Calculated properties

FrCs4HBr4 (I4/m), -1.5% uniaxial strain along [100] | HSE06 | calculated smallest direct gap: 4.131 eV | energy relative to the unstrained cell: 0.566 meV/atom | uniaxial stress, positive in tension: -0.257 GPa
CsBrF2 (P63/mmc) | BLYP (remark: doubtful: it relaxed to a cell whose proportions differ from the given one's by over 8%) | elastic Debye temperature: 77.90 K
Cu3AsS4 (P-43m), +2% uniaxial strain along [110], other dimensions held | r2SCAN | lowest optical phonon at the zone centre (negative if imaginary): 78.06 cm⁻¹
SiTaZr (I4/mmm), under +3% shear between [001] and [100] | HSE12 | calculated band gap: 0.0 eV
O8Sn3Ti (C222) | rigid-ion Morse (force field) | highest zone-centre vibration of the computed cell: 869.4 cm⁻¹ | energy of mixing from TiO2 and SnO2 in the I41/amd structure: 7.075 meV/atom
AgH6K2Rh (P-3m1), in the unit cell of Rb2AgRhH6 | HISS | calculated smallest direct gap: 3.659 eV
Al4LuTi2 (I4/mmm) | LDA (remark: doubtful: it includes the strain energy of another functional's geometry) | formation energy: -0.4 eV/atom
Cl6SnZn (R-3) | HSE06 | electron effective mass: 0.53 m_e
Cs3RbHFBr2 (Pm) | HSE06 | calculated band gap: 4.4 eV
wurtzite-derived Mg2N3P, uniaxial strain ε = +0.5% along [001] | BLYP | energy relative to the unstrained cell: 0.109 meV/atom | uniaxial stress, positive in tension: 0.742 GPa
MgYNO (P4/mmm) | LAK | formation energy: -2.3 eV/atom
Cd2CuTi6 (Fmmm), uniaxial strain ε = +0.75% along [010] | HISS | volume: 17 Å³/atom